Calculated properties

An O atom (neighbours Ga at 1.82 Å (which has 4 O), Ga at 1.83 Å (4 O), Ga at 1.85 Å (4 O)) in amorphous Ga2O3 (defect-free, quenched sample 3, 1 eV broadening, energy scale calibrated to ZnO's measured peak) was studied in r2SCAN with a full core hole (remark: such values missed their lab check; a learned potential made the glass), where its onset of the O K-edge absorption (where the cross-section reaches 0.25 Mb) equals 533.82 eV, its centroid of the O K-edge absorption (over 528 to 548 eV) equals 539.17 eV and its peak energy of the O K-edge absorption (the only peak) equals 538.7 eV. An O atom (of a hydroxyl; neighbours In at 2.11 Å (which has 6 O), In at 2.14 Å (6 O); H at 0.980 Å; 0.98 Å from the defect) at interstitial H (charge +1; as a hydroxyl; nearest metals In at 2.6 Å, Zn at 2.6 Å, In at 2.6 Å, Ga at 2.7 Å and Zn at 2.9 Å) in amorphous InGaZnO4 (cooled at 3 K/ps) (1 eV broadening, energy scale calibrated to ZnO's measured peak) was studied in r2SCAN with a full core hole (remark: such values missed their lab check; a learned potential made the glass; includes a lasting rearrangement of the glass), where its onset of the O K-edge absorption (where the cross-section reaches 0.25 Mb) equals 533.14 eV, its centroid of the O K-edge absorption (over 528 to 548 eV) equals 539.18 eV, its peak energy of the O K-edge absorption (1st of 3 peaks) equals 535.8 eV, its peak energy of the O K-edge absorption (2nd of 3 peaks) equals 538.5 eV and its peak energy of the O K-edge absorption (3rd of 3 peaks) equals 546.3 eV. An O atom (of a hydroxyl; neighbours In at 2.14 Å (which has 5 O), In at 2.20 Å (6 O), Zn at 2.47 Å (5 O); H at 0.994 Å; 0.99 Å from the defect) at interstitial H (charge +1; as a hydroxyl; nearest metals In at 2.5 Å, In at 2.7 Å, In at 2.7 Å, Zn at 2.8 Å and Zn at 3.0 Å) in amorphous phase of In-Ga-Zn-O with 5:1:6 cation stoichiometry (broadening width 1 eV, energies corrected to reproduce the experimental peak in ZnO) was studied in r2SCAN with a full core hole (remark: such values missed their lab check; a learned potential made the glass), where its onset of the O K-edge absorption (where the cross-section reaches 0.25 Mb) equals 532.79 eV, its centroid of the O K-edge absorption (over 528 to 548 eV) equals 539.40 eV, its peak energy of the O K-edge absorption (1st of 3 peaks) equals 534.2 eV, its peak energy of the O K-edge absorption (2nd of 3 peaks) equals 538.6 eV and its peak energy of the O K-edge absorption (3rd of 3 peaks) equals 540.3 eV. An O atom (neighbours Ga at 1.92 Å (which has 5 O), In at 2.02 Å (5 O), In at 2.03 Å (6 O); 3.75 Å from the defect) at an O vacancy (charge 0; the missing O was bonded to 2 In, 1 Ga and 1 Zn; nearest metals Zn at 1.4 Å, In at 2.3 Å, In at 2.4 Å, Ga at 2.4 Å and Zn at 3.5 Å) in amorphous phase of In-Ga-Zn-O with 2:1:1 cation stoichiometry (broadening width 1 eV, energies corrected to reproduce the experimental peak in ZnO) was studied in r2SCAN with a full core hole (remark: such values missed their lab check; a learned potential made the glass; it may ionize in a larger cell), where its onset of the O K-edge absorption (where the cross-section reaches 0.25 Mb) equals 531.86 eV, its centroid of the O K-edge absorption (over 528 to 548 eV) equals 539.02 eV, its peak energy of the O K-edge absorption (1st of 4 peaks) equals 534.4 eV, its peak energy of the O K-edge absorption (2nd of 4 peaks) equals 539.9 eV, its peak energy of the O K-edge absorption (3rd of 4 peaks) equals 544.7 eV and its peak energy of the O K-edge absorption (4th of 4 peaks) equals 547.2 eV. An O atom (neighbours Zn at 1.97 Å (which has 4 O), In at 2.13 Å (5 O), In at 2.22 Å (4 O), In at 2.35 Å (6 O); 2.66 Å from the defect) at an O vacancy (charge 0; the missing O was bonded to 3 In and 1 Ga; nearest metals In at 2.0 Å, In at 2.1 Å, In at 2.3 Å, Ga at 2.6 Å and In at 3.5 Å) in amorphous phase of In-Ga-Zn-O with 5:1:3 cation stoichiometry (broadening width 1 eV, energies corrected to reproduce the experimental peak in ZnO) was studied in r2SCAN with half a core hole (remark: such values missed their lab check; a learned potential made the glass; it may ionize in a larger cell), where its onset of the O K-edge absorption (where the cross-section reaches 0.25 Mb) equals 530.89 eV, its centroid of the O K-edge absorption (over 528 to 548 eV) equals 538.17 eV, its peak energy of the O K-edge absorption (1st of 3 peaks) equals 533.6 eV, its peak energy of the O K-edge absorption (2nd of 3 peaks) equals 535.4 eV and its peak energy of the O K-edge absorption (3rd of 3 peaks) equals 538.7 eV. Within LAK with a full core hole on r2SCAN geometries, an O atom (neighbours Ga at 1.86 Å (which has 5 O), In at 2.10 Å (5 O), In at 2.17 Å (6 O), Ga at 2.31 Å (5 O)) in amorphous indium-gallium oxide (1:1 In:Ga) (quenched, defect-free, sample ID 2, 1 eV broadening applied, energy calibrant: measured ZnO peak) (remark: such values missed their lab check; a learned potential made the glass) is found to have an onset of the O K-edge absorption (where the cross-section reaches 0.25 Mb) of 531.80 eV, a centroid of the O K-edge absorption (over 528 to 548 eV) of 538.56 eV, a peak energy of the O K-edge absorption (1st of 3 peaks) of 533.3 eV, a peak energy of the O K-edge absorption (2nd of 3 peaks) of 535.1 eV and a peak energy of the O K-edge absorption (3rd of 3 peaks) of 538.6 eV. A random O atom in amorphous phase of In-Ga-Zn-O with 4:2:3 cation stoichiometry (undefected) was studied in r2SCAN with a full core hole (remark: such values missed their lab check; a learned potential made the glass), where its onset of the O K-edge absorption (where the cross-section reaches 0.25 Mb, with 1 eV broadening, calibrated to ZnO's measured peak, mean over 32 sites) equals 531.85 eV, its onset of the O K-edge absorption (where the cross-section reaches 0.25 Mb, with 1 eV broadening, calibrated to ZnO's measured peak, lowest of 32 sites) equals 531.11 eV, its onset of the O K-edge absorption (where the cross-section reaches 0.25 Mb, with 1 eV broadening, calibrated to ZnO's measured peak, highest of 32 sites) equals 532.85 eV, its scatter (1σ) of the onset of the O K-edge absorption (over 32 sites) equals 0.49 eV, its onset of the O K-edge absorption (where the cross-section reaches 0.25 Mb, with 1 eV broadening, calibrated to ZnO's measured peak, mean over the 3 sites where it's bonded to 2 In, 1 Ga and 1 Zn) equals 531.99 eV and its onset of the O K-edge absorption (where the cross-section reaches 0.25 Mb, with 1 eV broadening, calibrated to ZnO's measured peak, mean over the 3 sites where it's bonded to 2 In and 1 Zn) equals 531.43 eV. Within LAK with a full core hole on r2SCAN geometries, an O atom (neighbours In at 2.08 Å (which has 5 O), In at 2.11 Å (6 O), In at 2.16 Å (6 O)) in amorphous phase of In-Ga-Zn-O with 10:1:1 cation stoichiometry (quenched, defect-free, sample ID 2, 1 eV broadening applied, energy calibrant: measured ZnO peak) (remark: such values missed their lab check; a learned potential made the glass) is found to have an onset of the O K-edge absorption (where the cross-section reaches 0.25 Mb) of 531.01 eV, a centroid of the O K-edge absorption (over 528 to 548 eV) of 538.23 eV, a peak energy of the O K-edge absorption (1st of 2 peaks) of 533.3 eV and a peak energy of the O K-edge absorption (2nd of 2 peaks) of 537.4 eV. Within r2SCAN with half a core hole, an O atom (neighbours Ga at 1.84 Å (which has 4 O), Zn at 1.95 Å (4 O), Ga at 1.98 Å (5 O)) in amorphous phase of In-Ga-Zn-O with 1:2:1 cation stoichiometry (quenched, defect-free, sample ID 4, 1 eV broadening applied, energy calibrant: measured ZnO peak) (remark: such values missed their lab check; a learned potential made the glass) is found to have an onset of the O K-edge absorption (where the cross-section reaches 0.25 Mb) of 532.54 eV, a centroid of the O K-edge absorption (over 528 to 548 eV) of 539.05 eV, a peak energy of the O K-edge absorption (1st of 5 peaks) of 534.4 eV, a peak energy of the O K-edge absorption (2nd of 5 peaks) of 537.6 eV, a peak energy of the O K-edge absorption (3rd of 5 peaks) of 539.5 eV and a peak energy of the O K-edge absorption (4th of 5 peaks) of 542.4 eV. An O atom (neighbours In at 2.17 Å (which has 4 O), In at 2.20 Å (6 O), In at 2.21 Å (5 O), In at 2.42 Å (5 O); 2.63 Å from the defect) at an O vacancy (charge 0; the missing O was bonded to 3 In; nearest metals In at 1.8 Å, In at 2.2 Å, In at 2.3 Å, In at 2.8 Å and Ga at 3.8 Å) in amorphous In-Ga oxide (In:Ga = 3:1) (1 eV broadening, energy scale calibrated to ZnO's measured peak) was studied in r2SCAN with half a core hole (remark: such values missed their lab check; a learned potential made the glass), where its onset of the O K-edge absorption (where the cross-section reaches 0.25 Mb) equals 530.57 eV, its centroid of the O K-edge absorption (over 528 to 548 eV) equals 537.70 eV, its peak energy of the O K-edge absorption (1st of 4 peaks) equals 532.9 eV, its peak energy of the O K-edge absorption (2nd of 4 peaks) equals 534.8 eV, its peak energy of the O K-edge absorption (3rd of 4 peaks) equals 538.0 eV and its peak energy of the O K-edge absorption (4th of 4 peaks) equals 544.3 eV. Within LAK with a full core hole on r2SCAN geometries, an O atom (neighbours In at 2.11 Å (which has 5 O), In at 2.13 Å (6 O), In at 2.16 Å (6 O), In at 2.44 Å (5 O)) in a-In2O3 (quenched, defect-free, sample ID 4, 1 eV broadening applied, energy calibrant: measured ZnO peak) (remark: such values missed their lab check; a learned potential made the glass) is found to have an onset of the O K-edge absorption (where the cross-section reaches 0.25 Mb) of 531.56 eV, a centroid of the O K-edge absorption (over 528 to 548 eV) of 538.36 eV, a peak energy of the O K-edge absorption (1st of 2 peaks) of 533.4 eV and a peak energy of the O K-edge absorption (2nd of 2 peaks) of 540.3 eV. An O atom (neighbours In at 2.09 Å (which has 5 O), In at 2.19 Å (6 O), In at 2.28 Å (6 O), In at 2.34 Å (5 O); 2.37 Å from the defect) at an O vacancy (charge +2; the missing O was bonded to 3 In and 1 Zn; nearest metals Zn at 2.1 Å, In at 2.2 Å, In at 2.5 Å, In at 2.7 Å and Zn at 3.4 Å) in amorphous indium-zinc oxide (1:1 In:Zn) (broadening width 1 eV, energies corrected to reproduce the experimental peak in ZnO) was studied in r2SCAN with a full core hole (remark: such values missed their lab check; a learned potential made the glass), where its onset of the O K-edge absorption (where the cross-section reaches 0.25 Mb) equals 531.23 eV, its centroid of the O K-edge absorption (over 528 to 548 eV) equals 538.16 eV, its peak energy of the O K-edge absorption (1st of 3 peaks) equals 533.5 eV, its peak energy of the O K-edge absorption (2nd of 3 peaks) equals 537.8 eV and its peak energy of the O K-edge absorption (3rd of 3 peaks) equals 545.0 eV. An O atom (neighbours Zn at 1.88 Å (which has 4 O), Zn at 1.91 Å (4 O), In at 2.14 Å (6 O)) in amorphous phase of In-Ga-Zn-O with 3:1:2 cation stoichiometry (quenched, defect-free, sample ID 2, 1 eV broadening applied, energy calibrant: measured ZnO peak) was studied in LAK with a full core hole on r2SCAN geometries (remark: such values missed their lab check; a learned potential made the glass), where its onset of the O K-edge absorption (where the cross-section reaches 0.25 Mb) equals 531.47 eV, its centroid of the O K-edge absorption (over 528 to 548 eV) equals 538.43 eV, its peak energy of the O K-edge absorption (1st of 3 peaks) equals 534.1 eV, its peak energy of the O K-edge absorption (2nd of 3 peaks) equals 540.5 eV and its peak energy of the O K-edge absorption (3rd of 3 peaks) equals 546.1 eV. Within r2SCAN with half a core hole, an O atom (neighbours Ga at 1.85 Å (which has 4 O), Ga at 1.88 Å (4 O), In at 2.12 Å (5 O); 3.12 Å from the defect) at an O vacancy (charge +2; the missing O was bonded to 1 In and 2 Ga; nearest metals Ga at 2.2 Å, In at 2.6 Å, Ga at 3.0 Å, Zn at 3.4 Å and In at 3.5 Å) in amorphous phase of In-Ga-Zn-O with 1:3:2 cation stoichiometry (broadening width 1 eV, energies corrected to reproduce the experimental peak in ZnO) (remark: such values missed their lab check; a learned potential made the glass; includes a lasting rearrangement of the glass) is found to have an onset of the O K-edge absorption (where the cross-section reaches 0.25 Mb) of 532.07 eV, a centroid of the O K-edge absorption (over 528 to 548 eV) of 539.16 eV, a peak energy of the O K-edge absorption (1st of 4 peaks) of 535.3 eV, a peak energy of the O K-edge absorption (2nd of 4 peaks) of 537.3 eV, a peak energy of the O K-edge absorption (3rd of 4 peaks) of 539.3 eV and a peak energy of the O K-edge absorption (4th of 4 peaks) of 544.7 eV. An O atom (neighbours Ga at 1.87 Å (which has 4 O), Zn at 2.04 Å (4 O), In at 2.18 Å (5 O), Zn at 2.23 Å (5 O)) in amorphous phase of In-Ga-Zn-O with 1:1:4 cation stoichiometry (quenched, defect-free, sample ID 3, 1 eV broadening applied, energy calibrant: measured ZnO peak) was studied in LAK with a full core hole on r2SCAN geometries (remark: such values missed their lab check; a learned potential made the glass), where its onset of the O K-edge absorption (where the cross-section reaches 0.25 Mb) equals 532.24 eV, its centroid of the O K-edge absorption (over 528 to 548 eV) equals 538.62 eV, its peak energy of the O K-edge absorption (1st of 4 peaks) equals 534.4 eV, its peak energy of the O K-edge absorption (2nd of 4 peaks) equals 536.2 eV, its peak energy of the O K-edge absorption (3rd of 4 peaks) equals 541.5 eV and its peak energy of the O K-edge absorption (4th of 4 peaks) equals 545.2 eV. An O atom (neighbours In at 2.09 Å (which has 5 O), In at 2.18 Å (5 O), In at 2.27 Å (5 O), In at 2.41 Å (5 O); 2.61 Å from the defect) at an O vacancy (charge 0; the missing O was bonded to 2 In and 1 Ga; nearest metals In at 1.6 Å, In at 1.8 Å, Ga at 2.8 Å, In at 3.2 Å and In at 3.9 Å) in amorphous phase of In-Ga-Zn-O with 4:1:1 cation stoichiometry (broadening width 1 eV, energies corrected to reproduce the experimental peak in ZnO) was studied in LAK with a full core hole on r2SCAN geometries (remark: such values missed their lab check; a learned potential made the glass; includes a lasting rearrangement of the glass), where its onset of the O K-edge absorption (where the cross-section reaches 0.25 Mb) equals 531.35 eV, its centroid of the O K-edge absorption (over 528 to 548 eV) equals 538.11 eV, its peak energy of the O K-edge absorption (1st of 4 peaks) equals 533.4 eV, its peak energy of the O K-edge absorption (2nd of 4 peaks) equals 535.1 eV, its peak energy of the O K-edge absorption (3rd of 4 peaks) equals 541.1 eV and its peak energy of the O K-edge absorption (4th of 4 peaks) equals 545.3 eV. An O atom (neighbours In at 2.03 Å (which has 6 O), In at 2.06 Å (6 O), In at 2.09 Å (6 O)) in amorphous phase of In-Ga-Zn-O with 3:1:1 cation stoichiometry (quenched, defect-free, sample ID 2, 1 eV broadening applied, energy calibrant: measured ZnO peak) was studied in r2SCAN with half a core hole (remark: such values missed their lab check; a learned potential made the glass), where its onset of the O K-edge absorption (where the cross-section reaches 0.25 Mb) equals 531.43 eV, its centroid of the O K-edge absorption (over 528 to 548 eV) equals 538.62 eV, its peak energy of the O K-edge absorption (1st of 2 peaks) equals 533.5 eV and its peak energy of the O K-edge absorption (2nd of 2 peaks) equals 538.2 eV. Within r2SCAN with half a core hole, an O atom (neighbours Ga at 1.80 Å (which has 4 O), Ga at 2.06 Å (6 O), In at 2.11 Å (5 O); 3.51 Å from the defect) at an O vacancy (charge 0; the missing O was bonded to 1 In, 1 Ga and 2 Zn; nearest metals Zn at 1.6 Å, Zn at 1.7 Å, In at 2.1 Å, Ga at 2.9 Å and Ga at 3.7 Å) in amorphous In-Ga-Zn oxide (In:Ga:Zn = 1:1:2) (1 eV broadening, energy scale calibrated to ZnO's measured peak) (remark: such values missed their lab check; a learned potential made the glass; includes a lasting rearrangement of the glass) is found to have an onset of the O K-edge absorption (where the cross-section reaches 0.25 Mb) of 531.82 eV, a centroid of the O K-edge absorption (over 528 to 548 eV) of 538.99 eV, a peak energy of the O K-edge absorption (1st of 3 peaks) of 535.7 eV, a peak energy of the O K-edge absorption (2nd of 3 peaks) of 539.9 eV and a peak energy of the O K-edge absorption (3rd of 3 peaks) of 546.4 eV. Within r2SCAN with a full core hole, an O atom (neighbours Zn at 1.98 Å (which has 4 O), Zn at 1.99 Å (4 O), Zn at 2.06 Å (3 O), In at 2.10 Å (5 O); 2.74 Å from the defect) at an O vacancy (charge 0; the missing O was bonded to 2 In and 2 Zn; nearest metals Zn at 1.6 Å, Zn at 1.8 Å, In at 1.9 Å, In at 2.8 Å and Zn at 2.9 Å) in amorphous indium-zinc oxide (1:3 In:Zn) (broadening width 1 eV, energies corrected to reproduce the experimental peak in ZnO) (remark: such values missed their lab check; a learned potential made the glass) is found to have an onset of the O K-edge absorption (where the cross-section reaches 0.25 Mb) of 531.65 eV, a centroid of the O K-edge absorption (over 528 to 548 eV) of 538.55 eV, a peak energy of the O K-edge absorption (1st of 3 peaks) of 535.6 eV, a peak energy of the O K-edge absorption (2nd of 3 peaks) of 539.0 eV and a peak energy of the O K-edge absorption (3rd of 3 peaks) of 545.0 eV. An O atom (neighbours Zn at 1.92 Å (which has 4 O), Zn at 1.94 Å (5 O), In at 2.08 Å (5 O)) in amorphous In-Ga-Zn oxide (In:Ga:Zn = 1:3:6) (defect-free, quenched sample 2, 1 eV broadening, energy scale calibrated to ZnO's measured peak) was studied in r2SCAN with half a core hole (remark: such values missed their lab check; a learned potential made the glass), where its onset of the O K-edge absorption (where the cross-section reaches 0.25 Mb) equals 531.22 eV, its centroid of the O K-edge absorption (over 528 to 548 eV) equals 538.38 eV and its peak energy of the O K-edge absorption (the only peak) equals 536.4 eV.